- Ti₂NbPt₉ [P4/mmm]: DFT (r2SCAN) minimum Ti–Pt interatomic distance 2.76 Å, minimum Nb–Pt interatomic distance 2.78 Å, Pt–Pt nearest-neighbor distance 2.78 Å
- Pd₃Bi₂As₂ [P2₁/c]: DFT (r2SCAN) density of states at the Fermi energy 0.50 per eV per atom
- Hg₂Mo₂O₇ [P-1]: r²SCAN shifted to the HSE06 gap direct-transition absorption onset at α = 1 × 10⁴ cm⁻¹ 3.25 eV, calculated absorption threshold measured from the band-gap energy 0.22 eV, direct-transition absorption onset at α = 10 × 10⁴ cm⁻¹ 3.63 eV, linear absorption coefficient (direct transitions, 589 nm) 0.00 per μm, ideal PCE at 0.5 μm absorber thickness (direct transitions only) 2.4 %
- TiAlGe [P4/nmm]: DFT (r2SCAN) ⟨ε2^inter⟩ (800–2500 nm) 16
- V2CrIr9 [P4/mmm]: DFT (r2SCAN) minimum V–Ir interatomic distance 2.67 Å, minimum Cr–Ir interatomic distance 2.69 Å, Ir–Ir nearest-neighbor distance 2.69 Å
- C₁₅H₁₄FNO₂ [P-1]: r²SCAN+rVV10 ΔHf -0.21 eV per atom
- Zr₄CP₂N [P-3m1]: DFT (r2SCAN) free-carrier plasma energy without interband screening 3.67 eV, smallest principal Drude plasma energy ħω_p 2.31 eV, energy of the lowest plasmon mode 19.15 eV, total solar absorptance of an opaque surface 48 %, luminous transmittance T_lum for a 10 nm thin film 27 %, width of the hyperbolic region 0.06 eV
- Sc₂CoRh [P4/mmm]: DFT (r2SCAN) real part ε1 of the complex permittivity for 633 nm light -0.99, imaginary permittivity ε″ at 633 nm 16
- AgIn₃Se₅ [P1]: r²SCAN+rVV10 shifted to the HSE06 gap principal refractive index at 589 nm approximately along b* 2.95, 589 nm refractive index along an indicatrix axis inclined at 26° to a 2.96, n (λ = 589 nm, E at 3° to c) 3.02
- Ta₂Cu₃Ge [P6₃/mmc]: DFT (r2SCAN) tantalum 5d density of states at the Fermi energy per eV per tantalum atom 1.67, copper 3d density of states at the Fermi energy per eV per copper atom 0.22, germanium 4s density of states at the Fermi energy per eV per germanium atom 0.022, germanium 4p density of states at the Fermi energy per eV per germanium atom 0.16
- cubic double perovskite strontium chromium rhenium oxide: r²SCAN+U Cr 3d orbital occupancy per atom 4.1, occupied Cr 3d band centre relative to EF -3.87 eV, Re 5d orbital occupancy per atom 4.4, occupied Re 5d band centre relative to EF -5.33 eV, O 2p orbital occupancy per atom 5.1, occupied O 2p band centre relative to EF -4.95 eV
- Li₂ZrTeO₆ [R3]: DFT (r2SCAN) in-plane (ab) hole effective mass 4.3 m0, hole mass parallel to the c-axis 2.7 m0
- RbSbS₃ [P2₁]: r²SCAN+rVV10 ΔHf -0.66 eV per atom
- K₂LiInAs₂ [Cmce]: r²SCAN+rVV10 shifted to the HSE06 gap na(589 nm) 3.31, refractive index along the b axis at 589 nm 3.15, index of refraction for c-polarized light (589 nm) 3.19
- Ca₁₄MgAl [Amm2]: DFT (r2SCAN) average Ca Bader charge 0.41 e, average Mg Bader charge -2.70 e, average Al Bader charge -3.03 e
- MnTcO₄Cl [C2/m]: r²SCAN+U V/N 18.6 A^3/atom
- Sc₆MnSn₂ [P-62m]: DFT (r2SCAN) optical reflectivity R at 450 nm 43 %, optical reflectivity R at 550 nm 45 %, optical reflectivity R at 633 nm 44 %, optical reflectivity R at 650 nm 44 %
- PtBe [Pm-3m]: DFT (r2SCAN) density of states at the Fermi level with spin-orbit coupling 0.37 per eV per atom, binding energy per atom relative to free atoms (SOC included) 5.22 eV per atom
- PbGaNpCl₆ [P-31c]: r²SCAN+U μ0M 0.16 T
- CaAs₂P [P-1]: DFT (r2SCAN) bulk modulus divided by modulus of rigidity 1.80, longitudinal wave velocity 4.53 km/s, shear wave velocity 2.56 km/s, vm 2.85 km/s, T_Debye 300 K, κ_min 0.67 W/(m·K)
- MgZnSnF₆ [P312]: DFT (r2SCAN) Zn 3d orbital occupancy per atom 10, zinc 3d band centre (filled states only, valence band top at zero) -4.43 eV, Sn 5s orbital occupancy per atom 1.9, tin 5s band centre (filled states only, valence band top at zero) -3.15 eV, Sn 5p orbital occupancy per atom 0.6, tin 5p band centre (filled states only, valence band top at zero) -4.78 eV
- Mg₂PdAu₈ [C2/m]: DFT (r2SCAN) Pd 4d orbital occupancy per atom 9.6, occupied Pd 4d band centre relative to EF -2.59 eV, Au 5d orbital occupancy per atom 9.8, occupied Au 5d band centre relative to EF -4.51 eV
- Sc₆InSn [P4/mmm]: DFT (r2SCAN) (remark: metallic, and in good metals electrons carry most of the heat) bulk modulus divided by modulus of rigidity 1.62, longitudinal wave velocity 5.21 km/s, shear wave velocity 3.03 km/s, vm 3.36 km/s, T_Debye 352 K, κ_min 0.77 W/(m·K)
- La2ZnAl [Fm-3m]: DFT (r2SCAN) minimum La–Al interatomic distance 3.29 Å, minimum La–Zn interatomic distance 3.29 Å
- TaFeCoPt [Pmmm]: DFT (r2SCAN) real part ε1 of the complex permittivity for 633 nm light 17, imaginary permittivity ε″ at 633 nm 38
- Tl₂CuCrBr₆ [Fm-3m]: r²SCAN+U+rVV10 shifted to the HSE06 gap linear absorption coefficient (direct transitions, 589 nm) 50 per μm, ideal PCE at 0.5 μm absorber thickness (direct transitions only) 16.0 %
- Cs₃Pb₂I₅Br₂ [I4/mmm]: r²SCAN+rVV10 average Bader volume of Cs 44.3 Å3, average Bader volume of Pb 25.1 Å3, average Bader volume of I 53.5 Å3, average Bader volume of Br 49.8 Å3
- Rb₂HfIBr₅ [I4mm]: r²SCAN+rVV10 calculated SOC-corrected minimum direct gap 2.70 eV
- ThV₂Si₂C [P4/mmm]: DFT (r2SCAN) color coordinate L* 72, a* 1, CIELAB b* (+ yellow, − blue) -2, CIELAB chroma 2
- RaEuTe₂ [R-3m]: r²SCAN+rVV10 μ0M 0.50 T, electron spin polarisation at εF 98 %
- C10H10FNO3S [P-1]: r²SCAN+rVV10 electron DOS effective mass 9.6 m0, effective conduction band density of states (300 K) 7.4e+20 cm⁻³, E_CB2 − E_CB1 0.30 eV, effective hole mass 4.1 m0, hole DOS effective mass 6.2 m0, valence-band effective DOS at 300 K 3.9e+20 cm⁻³
- platinum pyrophosphate [P-1]: DFT (r2SCAN) average Pt Bader charge 1.87 e, average P Bader charge 3.88 e, average O Bader charge -1.37 e